[r2SCAN+rVV10] RbSn2CN3H6Br6 (R3): volume per atom = 22.1 Å3/atom
[HSEsol] mercury titanate (C2/m): calculated band gap = 3.49 eV
[r2SCAN+U] tungsten dioxide (P21), (10-1) slab: γ_surf = 1.96 J m-2
[r2SCAN+rVV10] ScNi2CuTe8 (P-3m1): magnetization M = 0.00 μB/atom
[r2SCAN meta-GGA] Mg2Pt4Si (P4/mmm), neutral Mg vacancy, Mg-rich: ΔE_f = 1.95 eV
[r2SCANh] ordered Ba0.25Sr0.75Te0.5Se0.5 (R-3m): calculated E_g^dir = 2.66 eV, crystallographic density D_x = 4.72 g cm⁻³, E_hull (compound itself excluded from the hull) = 46 meV per atom
[r2SCAN meta-GGA] NiCo2Si6 (P-3m1): magnetization M = 0.00 μB/atom
[r2SCAN meta-GGA] Ta2MgB6 (P6/mmm): compression modulus = 234 GPa
[r2SCAN+rVV10] Hf12Sc16CsB6S24 (P-6m2): volume per atom = 16.9 Å3/atom
[r2SCAN+rVV10] AlZn15 (P-6m2): magnetization M = 0.00 μB/atom
[GGA-PBEsol] In2La5K2Te6 (P-3m1), (0001) slab: γ_surf = 0.36 J m-2
[GGA-PBEsol] Hf2LiN3 (P-3m1), neutral vacancy on the nitrogen sublattice (V_N), N-rich: ΔE_f = 3.80 eV
[HSE06 hybrid DFT] SiN2 (Pa-3): calculated E_g^dir = 7.32 eV
[r2SCAN meta-GGA] Sr7Ru12O36(O2)2 (P-1): energy by which FM order is favored over the best competing order = -205 meV per magnetic atom
[r2SCAN meta-GGA] VZr2ScN4 (I4/mmm): maximum local moment m_max = 1.81 μB, magnetization = 0.00 T, Fermi-level spin polarization magnitude = 0.00 %, energy by which FM order is favored over the best competing order = -70 meV per magnetic atom
[r2SCAN+U] TiNiTeO6 (P-31c): G = 72 GPa, Young's modulus E = 185 GPa
[DD-r2SCANH with spin-orbit coupling] ordered LiBaSr0.5Ca0.5SiN3 (C2/c): offset of the lowest direct gap above the band gap computed with DD-r²SCANH = 0.02 eV
[r2SCAN+rVV10] Si3O5S (C2/m): G = 11 GPa, Young's modulus E = 29 GPa
[r2SCAN meta-GGA] NbSrO3 (P-1): magnetization M = 0.00 μB/atom
[r2SCAN meta-GGA] ordered LiGa0.5Al0.5O2 (R-3m): m_e* = 0.56 m_e
[evGW0] Sc2BeS4 (Pnma): calculated band gap = 3.69 eV
[r2SCAN meta-GGA] LiCaLu31O46 (P1): crystallographic density D_x = 9.21 g cm⁻³, E_hull (compound itself excluded from the hull) = 33 meV per atom, cohesive energy of the solid = 7.11 eV atom⁻¹
[r2SCAN meta-GGA] Sr5O2(AsO3)(AsO4) (P1), (010) surface: γ_surf = 0.66 J m-2
[r2SCAN meta-GGA] PtNiO2 (R-3m), (01-12) slab, slab: large: E_ad of H using r²SCAN = -0.72 eV, E_ad of S using r²SCAN = -0.28 eV, r²SCAN adsorption energy difference ΔE_H* − ΔE_S* = -0.43 eV